r²SCAN predicts that Ni9SbAs2 in P4/mmm has a N(E_F) with SOC of 0.84 per eV per atom.

r²SCAN predicts that hexagonal Hf4GeSiC2 in P-6m2 has a volume-normalized absorption cross section of a small nanosphere in water (400–700 nm) of 13 μm²/μm³ and a volume-normalized absorption cross section of a small nanosphere in water (700–1350 nm) of 7.4 μm²/μm³.

r2SCAN+rVV10 shifted to the HSE06 gap predicts that rhombohedral K2HgBrCl3 in R-3m has a refractive index perpendicular to the c axis at 589 nm of 1.71 and a real part of the refractive index for E ∥ c at 589 nm of 1.75.

r²SCAN predicts that orthorhombic Mo5Mn5Si6 in Amm2 has a single-crystal elastic constant C44 of 114 GPa, a single-crystal elastic constant C55 of 92.1 GPa and a single-crystal elastic constant C66 of 85.8 GPa.

r²SCAN gives Mg6Pd2In in Immm a Pd 4d orbital occupancy per atom of 9.7, a normalized first moment of the occupied Pd 4d projected density of states about E_F of -3.41 eV, an In 5s orbital occupancy per atom of 1.6, a normalized first moment of the occupied In 5s projected density of states about E_F of -5.96 eV, an In 5p orbital occupancy per atom of 3.6 and a normalized first moment of the occupied In 5p projected density of states about E_F of -2.61 eV.

r2SCAN+rVV10 predicts that rhombohedral HgSnSe in R3m has a Hg 5d orbital occupancy per atom of 10, a barycentre of the filled part of the Hg 5d band referenced to the valence band edge E_v of -5.06 eV, a Sn 5s orbital occupancy per atom of 1.8, a barycentre of the filled part of the Sn 5s band referenced to the valence band edge E_v of -5.60 eV, a Sn 5p orbital occupancy per atom of 2.0 and a Se 4p orbital occupancy per atom of 4.4.

r²SCAN gives orthorhombic Sc5Mg4Zn2 in Pbam a plasma frequency of 2.51 eV, an rms band velocity at the Fermi level of 2.53 ×10⁵ m/s, an interconnect figure of merit ρλ of 22.0 ×10⁻¹⁶ Ω m², a lowest plasma frequency ω_p of 1.74 eV, a maximum plasma frequency of 3.44 eV and an electrical resistivity times electron mean free path (ρ·λ) for transport along the best axis of 13.4 ×10⁻¹⁶ Ω m².

r²SCAN predicts that orthorhombic Au3Ga2Sn in Pmma has a formation energy from the elements of -0.11 eV atom⁻¹.

r2SCAN shifted to the HSE06 gap predicts that cotunnite-type magnesium hydride has a direct absorption edge (α = 1 μm⁻¹) of 4.49 eV, a calculated onset–gap separation (E_onset − E_gap) of 1.70 eV, a direct absorption edge (α = 10 μm⁻¹) of 4.97 eV, a direct optical absorption coefficient α at λ = 589 nm of 0.00 per μm and a η_max of an ideal 0.5 μm thick solar cell (direct transitions only) of 0.0 %.

r²SCAN predicts that Zr5CoRu4 in P4/mmm has an imaginary part of the interband dielectric function at 0.5 eV of 38, an imaginary part of the interband dielectric function at 0.75 eV of 28, an imaginary part of the interband dielectric function at 1 eV of 28, an imaginary part of the interband dielectric function at 1.25 eV of 27, an imaginary part of the interband dielectric function at 1.5 eV of 24 and an imaginary part of the interband dielectric function at 2 eV of 22.

r²SCAN predicts that monoclinic Pd8AsP2 in C2/m has an unscreened Drude plasma energy of 3.91 eV, an unscreened plasma energy (minimum over polarisation directions) of 3.09 eV, an energy of the lowest plasmon mode of 17.05 eV, a negative of the ratio of the real to the imaginary part of the permittivity at 633 nm of 0.17, an absorptance averaged over the solar spectrum in the opaque limit of 43 % and a visible light transmission (VLT) through a 10 nm film of 28 %.

r²SCAN predicts that orthorhombic LaRuB4 in Pbam has a density of states at the Fermi level of 0.12 per eV per atom.